DFT results

monoclinic IrPS3Se (C2/m), two-dimensional crystal, 2-layer stack
functional: HISS+SOC
electron affinity: 3.7 eV

rhombohedral rubidium calcium chloride (11-20) (R3c), 7.5 Å thick film
functional: PBEsol+D3
electron affinity: 1.5 eV

orthorhombic SnGe (001) (Pmma), 6.2 Å slab, dangling bonds saturated with H
functional: HSE06
electron affinity: 3.9 eV

tetragonal RbKMgH4 (100) (I4mm), 8.1 Å thick film
functional: PBEsol
electron affinity: 0.8 eV

UNCl (P4/nmm), (100) surface, 3.8 Å film
functional: MS1
electron affinity: 3.6 eV

hexagonal SrAuP (11-20) (P-6m2), 8.6 Å thick film
functional: HSE06
electron affinity: 2.9 eV

monoclinic CdZnS2 (010) (Cm), 3.9 Å thick film
functional: PBEsol+D3
electron affinity: 3.4 eV

Hf2ZrS4Se2 (Cm), sheet, 1 layer
functional: PBEsol
electron affinity: 5.2 eV